Computed values

zinc chloroborate (Zn3B7O13Cl) (F-43c) / HSE06 / computed E_g (direct): 6.85 eV / computed E_g^SOC: 6.82 eV
OsSe2 (C2/m) / HSE06 / computed E_g (direct): 1.27 eV / computed E_g^SOC: 0.95 eV / computed E_g^dir (with SOC): 1.15 eV
Ca2AsP (P-6m2) / HSE06 / computed E_g (direct): 0.58 eV / computed E_g^SOC: 0.52 eV / computed E_g^dir (with SOC): 0.52 eV
MgMnIn2Br6 (P-1) / HSE06 / computed E_g (direct): 3.67 eV